- Sc2O2S [P-3m1], -4.5% uniaxial strain along [0001], other dimensions held: N12 E(ε) − E(0) 23.25 meV atom⁻¹, axial stress under uniaxial loading (tensile positive) -12.46 GPa
- BC8 Si, +1% biaxial strain in the (111) plane: HSEsol E(ε) − E(0) 2.306 meV atom⁻¹, mean biaxial stress (tension positive) 2.123 GPa
- tetragonal BaO2 [I4/mmm], -3% uniaxial strain along [100], other dimensions held: GAM E(ε) − E(0) 7.034 meV atom⁻¹, axial stress under uniaxial loading (tensile positive) -4.021 GPa
- SrPdH6 [R-3m, #166], -0.75% uniaxial strain along [0001]: DFT (r2SCAN) E(ε) − E(0) 0.101 meV atom⁻¹, axial stress under uniaxial loading (tensile positive) -0.413 GPa
- MgCdS2 [P-4m2, #115], -2.4% biaxial strain in the (001) plane: BLYP E(ε) − E(0) 5.434 meV atom⁻¹, mean biaxial stress (tension positive) -1.364 GPa
- HfPtS4 [P-3m1], +1% biaxial strain in the (0001) plane: rVV10 E(ε) − E(0) 2.292 meV atom⁻¹, mean biaxial stress (tension positive) 1.762 GPa
- NaCaLuH6 [P-6, #174], -0.5% biaxial strain in the (0001) plane: DFT-PBEsol E(ε) − E(0) 0.190 meV atom⁻¹, mean biaxial stress (tension positive) -0.582 GPa
- InGa2N3 [P3m1, #156], +2.4% biaxial strain in the (0001) plane: PBEsol+D3(BJ) E(ε) − E(0) 14.43 meV atom⁻¹, mean biaxial stress (tension positive) 7.388 GPa
- Pb4Se2STe [Cm], +1% uniaxial strain along [001]: GFN1-xTB (tight binding) E(ε) − E(0) 0.337 meV atom⁻¹, axial stress under uniaxial loading (tensile positive) 0.370 GPa
- PbB2SnO6 [R-3, #148], +1% uniaxial strain along [0001]: DFT (r2SCAN) E(ε) − E(0) 0.284 meV atom⁻¹, axial stress under uniaxial loading (tensile positive) 0.758 GPa
- YSc2InN4 [Pmm2], +2% biaxial strain in the (010) plane: optPBE-vdW E(ε) − E(0) 9.757 meV atom⁻¹, mean biaxial stress (tension positive) 5.859 GPa
- Na2HgSiS4 [I-42m, #121], -4.5% uniaxial strain along [110], other dimensions held: DFT (LDA) E(ε) − E(0) 12.84 meV atom⁻¹, axial stress under uniaxial loading (tensile positive) -3.811 GPa
- Nb2C [P-3m1], +0.8% biaxial strain in the (10-10) plane: SevenNet-0 (machine-learned potential) E(ε) − E(0) 1.809 meV atom⁻¹, mean biaxial stress (tension positive) 2.462 GPa
- 6H-SiC [P63mc], -0.5% biaxial strain in the (10-10) plane: PET-MAD-S 1.6 (machine-learned potential) E(ε) − E(0) 0.825 meV atom⁻¹, mean biaxial stress (tension positive) -2.569 GPa
- Cu2CdSiSSe3 [Cm, #8], +1.6% uniaxial strain along [100], other dimensions held: r2SCAN+rVV10 E(ε) − E(0) 1.965 meV atom⁻¹, axial stress under uniaxial loading (tensile positive) 1.838 GPa
- MgZnSe2 [R3m, #160], -3.6% biaxial strain in the (0001) plane: SevenNet-l3i5 (machine-learned potential) E(ε) − E(0) 18.50 meV atom⁻¹, mean biaxial stress (tension positive) -3.410 GPa
- ZnTe, +1.5% shear strain between [001] and [110]: SCAN+rVV10 E(ε) − E(0) 0.788 meV atom⁻¹, shear stress component 0.551 GPa
- KCuCl2 [I-42d, #122], -0.75% biaxial strain in the (001) plane: MS1 E(ε) − E(0) 0.648 meV atom⁻¹, mean biaxial stress (tension positive) -0.403 GPa
- Pb5SSe3Te [I4mm, #107], -0.75% uniaxial strain along [001]: WC E(ε) − E(0) 0.631 meV atom⁻¹, axial stress under uniaxial loading (tensile positive) -0.943 GPa
- LiBa4CuC2O10 [I-42m, #121], +1.5% uniaxial strain along [100]: PET-OMAD-S+D3(BJ) (machine-learned potential) E(ε) − E(0) 1.220 meV atom⁻¹, axial stress under uniaxial loading (tensile positive) 1.905 GPa
- ScAl3N4 [Amm2, #38], -0.8% uniaxial strain along [010]: SOGGA E(ε) − E(0) 0.489 meV atom⁻¹, axial stress under uniaxial loading (tensile positive) -1.664 GPa
- theta-Al2O3, -2% biaxial strain in the (001) plane: PET-MAD-S 1.6 (machine-learned potential) E(ε) − E(0) 9.853 meV atom⁻¹, mean biaxial stress (tension positive) -8.622 GPa
- α-Sn [Fd-3m, #227], +1.5% biaxial strain in the (001) plane: GFN1-xTB (tight binding) E(ε) − E(0) 2.846 meV atom⁻¹, mean biaxial stress (tension positive) 0.856 GPa
- InGaAl4P2As4 [Cm, #8], +1% biaxial strain in the (100) plane: DFT-PBEsol E(ε) − E(0) 2.215 meV atom⁻¹, mean biaxial stress (tension positive) 1.540 GPa
- KAlSeTe [I2_12_12_1, #24], +3.6% uniaxial strain along [010], other dimensions held: PBEsol+D3(BJ) (remark: doubtful: it relaxed to a cell whose proportions differ from the given one's by over 8%) E(ε) − E(0) 6.264 meV atom⁻¹, axial stress under uniaxial loading (tensile positive) 1.984 GPa
- AlN, +1.12% shear strain between [0001] and [11-20]: MEAM (force field) E(ε) − E(0) 0.282 meV atom⁻¹, shear stress component 0.773 GPa
- SrZnC2O6 [R-3, #148], +1.5% biaxial strain in the (10-10) plane, other dimensions held: DFT (r2SCAN) E(ε) − E(0) 3.233 meV atom⁻¹, mean biaxial stress (tension positive) 2.871 GPa
- Ga2AlTe3 [C2/m, #12], +2.4% uniaxial strain along [010], other dimensions held: rVV10 E(ε) − E(0) 3.639 meV atom⁻¹, axial stress under uniaxial loading (tensile positive) 1.494 GPa
- Ga2AlSb3 [I-4m2, #119], +3.6% uniaxial strain along [100]: DFT (r2SCAN) E(ε) − E(0) 9.494 meV atom⁻¹, axial stress under uniaxial loading (tensile positive) 2.871 GPa
- Cd8S6SeTe [R3m], -1% uniaxial strain along [0001]: PET-OMAD-S (machine-learned potential) E(ε) − E(0) 0.510 meV atom⁻¹, axial stress under uniaxial loading (tensile positive) -0.628 GPa
- NbFeSb [F-43m], -2% biaxial strain in the (001) plane: DFT (r2SCAN) E(ε) − E(0) 17.89 meV atom⁻¹, mean biaxial stress (tension positive) -8.327 GPa
- KAgC2 [P4/mmm, #123], -2.25% biaxial strain in the (110) plane: r2SCAN+D3(BJ)-ATM E(ε) − E(0) 14.18 meV atom⁻¹, mean biaxial stress (tension positive) -4.594 GPa